## orthorhombic CrFeP₂ (Pmn2₁, orthorhombic)
r²SCAN results
crystal density: 5.71 g/cc
energy above the convex hull of competing phases: 55 meV/atom
energy of cohesion: 4.19 eV atom⁻¹
DOS at the Fermi level: 0.33 per eV per atom

## BaZnSb (P4/nmm)
r²SCAN results
crystal density: 5.81 g/cc
energy above the convex hull of competing phases: 208 meV/atom
energy of cohesion: 2.72 eV atom⁻¹
DOS at the Fermi level: 0.57 per eV per atom

## tetragonal NiSiP₂ (P4̄m2, tetragonal)
r²SCAN results
crystal density: 3.70 g/cc
energy above the convex hull of competing phases: 56 meV/atom
energy of cohesion: 4.34 eV atom⁻¹
DOS at the Fermi level: 0.40 per eV per atom

## hexagonal RbMgCl₃ (rubidium magnesium chloride) (P6₃/mmc, hexagonal)
r2SCAN+rVV10 results
crystal density: 2.85 g/cc
energy above the convex hull of competing phases: -10 meV/atom
energy of cohesion: 3.62 eV atom⁻¹
experiment: RbMgCl3 (6H, P63/mmc): density = 2.77 g/cm³ (single crystal)

## rhombohedral WO₃ (tungsten trioxide) (R3, rhombohedral)
r2SCAN+D4 results
crystal density: 7.28 g/cc
experiment: WO3 (P21/c): density = 7.16 g/cm³

## orthorhombic NaGdTi₂O₆ (Pmn2₁, orthorhombic)
r²SCAN results
crystal density: 5.55 g/cc
energy of cohesion: 6.44 eV atom⁻¹

## B4O5S (C2)
PBE results
crystal density: 0.84 g/cc
energy of cohesion: 6.43 eV atom⁻¹

## hexagonal Ac₂PtSi₃ (P6/mmm, hexagonal)
r²SCAN results
crystal density: 8.56 g/cc
energy of cohesion: 5.47 eV atom⁻¹
DOS at the Fermi level: 0.516 per eV per atom

## tetragonal Cs₄Pd₂Sn₉ (P4, tetragonal)
PBE results
crystal density: 4.88 g/cc
energy above the convex hull of competing phases: 88 meV/atom
energy of cohesion: 2.84 eV atom⁻¹

## trigonal KBaSn₄ (P3̄m1, trigonal)
r²SCAN results
crystal density: 4.95 g/cc
energy above the convex hull of competing phases: 19 meV/atom
energy of cohesion: 3.11 eV atom⁻¹
DOS at the Fermi level: 0.46 per eV per atom

## trigonal Co₄U₂O₉ (P3c1, trigonal)
r2SCAN+U results
crystal density: 7.78 g/cc
energy above the convex hull of competing phases: 43 meV/atom

## GdSc2Ge2 (I4/mmm)
r²SCAN results
crystal density: 5.86 g/cc
energy of cohesion: 4.73 eV atom⁻¹
DOS at the Fermi level: 0.55 per eV per atom

## Ra2MnO4 (Imm2)
r2SCAN+rVV10 results
crystal density: 8.71 g/cc
energy above the convex hull of competing phases: 39 meV/atom
energy of cohesion: 5.19 eV atom⁻¹

## Li2HgO2 (Fddd)
r²SCAN results
crystal density: 7.11 g/cc
energy above the convex hull of competing phases: 89 meV/atom
energy of cohesion: 3.25 eV atom⁻¹

## orthorhombic GaBr₃ (gallium tribromide) (I222, orthorhombic)
r2SCAN+D4 results
crystal density: 3.92 g/cc
energy above the convex hull of competing phases: 15 meV/atom
experiment: GaBr3 (orthorhombic): density = 3.69 g/cm³ (298 K)

## orthorhombic WOs (Pnma, orthorhombic)
PBE results
crystal density: 20.29 g/cc
energy above the convex hull of competing phases: 121 meV/atom
energy of cohesion: 8.32 eV atom⁻¹
DOS at the Fermi level: 0.81 per eV per atom